Calculated properties

Bi15Sc16RuS48 (space group No. 146) was studied in r²SCAN, where its bulk modulus B0 equals 67 GPa.
Within r²SCAN, CuCd2GaTe4 (space group I-42m) is found to have a bulk modulus B0 of 46 GPa.
Within r2SCAN+rVV10, Ag8In7TcTe8Se8 (space group No. 5) is found to have a bulk modulus B0 of 49 GPa.
Within r2SCAN+rVV10, Ag2HgSnSe2S2 (space group No. 1) is found to have a bulk modulus B0 of 29 GPa.
Within r²SCAN, YNi3P2 (space group No. 12) is found to have a bulk modulus B0 of 170 GPa.
Within r²SCAN, Ag2AlBO4 (space group No. 82) is found to have a bulk modulus B0 of 159 GPa.
Within r²SCAN, KLaSiO4 (space group No. 62) is found to have a bulk modulus B0 of 92 GPa.
Within r²SCAN, La4RuAg (space group No. 216) is found to have a bulk modulus B0 of 49 GPa.
HoZr3Ir2 (space group No. 227) was studied in r²SCAN, where its bulk modulus B0 equals 114 GPa.
Within r2SCAN+U, GaTiF6 (space group P-1) is found to have a bulk modulus B0 of 29 GPa.
SrV4O8 (space group No. 12) was studied in r2SCAN+U, where its bulk modulus B0 equals 83 GPa.
Nd4TiSn3O14 (space group No. 166) was studied in r²SCAN, where its bulk modulus B0 equals 185 GPa.
Within r2SCAN+rVV10, sodium germanate (Na2GeO3) (space group No. 36) is found to have a bulk modulus B0 of 63 GPa.
HgNi2O4 (space group I41/amd) was studied in r2SCAN+U+rVV10, where its bulk modulus B0 equals 152 GPa.
Rh2NbIn (space group I4/mmm) was studied in r2SCAN+rVV10, where its bulk modulus B0 equals 218 GPa.
Within r²SCAN, Mg8NbPd40Sb7 (space group No. 139) is found to have a bulk modulus B0 of 141 GPa.
MgIrO4 (space group No. 65) was studied in r²SCAN, where its bulk modulus B0 equals 165 GPa.
Within r²SCAN, MgSnTeO6 (space group No. 163) is found to have a bulk modulus B0 of 126 GPa.
Within PBEsol, Cr9CoB6 (space group No. 87) is found to have a bulk modulus B0 of 317 GPa.
TiVSiC (space group No. 164) was studied in r²SCAN, where its bulk modulus B0 equals 193 GPa.
cubic perovskite rubidium germanium iodide was studied in r2SCAN+rVV10, where its bulk modulus B0 equals 22 GPa.
Within r2SCAN+rVV10, Zr6CuO (space group No. 2) is found to have a bulk modulus B0 of 117 GPa.
Within r2SCAN+rVV10, Hg7Cd8RuTe8S8 (space group No. 1) is found to have a bulk modulus B0 of 48 GPa.
Ti6PdGaN2 (space group No. 38) was studied in r²SCAN, where its bulk modulus B0 equals 175 GPa.
Within r²SCAN, NdScO3 (space group Pnma) is found to have a bulk modulus B0 of 174 GPa.
BiInS2 (space group No. 2) was studied in r²SCAN, where its bulk modulus B0 equals 23 GPa.
Within r²SCAN, sulvanite Cu3NbTe4 is found to have a bulk modulus B0 of 34 GPa.
CaAu2In (space group No. 225) was studied in r2SCAN+rVV10, where its bulk modulus B0 equals 79 GPa.
Within r²SCAN, Ba4Y2Cu6NiO15 (space group No. 65) is found to have a bulk modulus B0 of 120 GPa.
La3NdHf4O14 (space group R-3m) was studied in r²SCAN, where its bulk modulus B0 equals 177 GPa.
Within r²SCAN, Nd2IrCu (space group No. 11) is found to have a bulk modulus B0 of 80 GPa.
NaFe6Ge6 (space group Immm) was studied in r²SCAN, where its bulk modulus B0 equals 122 GPa.